Calculated properties

When Cs₂₀Li₂Cu₈TiNb₈MoTe₄₀ (space group C2) is calculated with Slack's formula on r2SCAN's elastic constants, the lattice thermal conductivity at 300 K from the Slack model is 0.1 W/m·K.

When LiCaLaWO₆ (space group Pc) is calculated with Slack's formula on r2SCAN's elastic constants, the lattice thermal conductivity at 300 K from the Slack model is 4.0 W/m·K.

We ran Slack's formula on r2SCAN's elastic constants on PbCu₁₆Be₇Ge₇SiTe₃₂ (space group P1) and found that its lattice thermal conductivity at 300 K from the Slack model is 0.9 W/m·K.